Calculated properties

Ta$_{3}$B$_{2}$ (space group P4/mbm), Sb on the Ta site (12-fold site), 1 out of 18 by PBEsol → ΔE$_{sub}$ 2.94 eV
NaBa$_{3}$SbO$_{6}$ (space group R$\bar{3}$c), neutral missing Sb atom, supercell size: 44 atoms by HSE06 → calculated width of the largest electronic gap close to E$_{F}$ 2.329 eV, calculated electronic gap between occupied and empty levels 1.274 eV, net spin magnetization integrated over the cell 5 μ_B, largest single-site spin moment (m$_{max}$) 0.790 μ_B